DFT results

Task: estimate the HSE06 result for B on Si's site next to interstitial Si in diamond cubic Si in Fd-3m (net spin 0 μB at charge +1 and 1 μB at charge 0) (remark: one charge is never the lowest (negative U); from an extrapolated curve; such values missed their lab check).
Answer: energy released on relaxing charge state 0 from the equilibrium geometry of charge state +1 to its own 0.65 eV and S (q = 0, from the q = +1 geometry) 31

Task: estimate the r2SCAN result for a substitutional tungsten impurity at the silicon site in 3C-silicon carbide (M_tot = 0 μ_B at q = +2, M_tot = 1 μ_B at q = +1) (remark: such values missed their lab check).
Answer: energy released on relaxing charge state +2 from the equilibrium geometry of charge state +1 to its own 0.30 eV, S (q = +2, from the q = +1 geometry) 3.5, ħω_eff, charge state q = +2, along the +2/+1 configuration coordinate 77 meV, energy released on relaxing charge state +1 from the equilibrium geometry of charge state +2 to its own 0.29 eV, S (q = +1, from the q = +2 geometry) 3.5 and ħω_eff, charge state q = +1, along the +2/+1 configuration coordinate 76 meV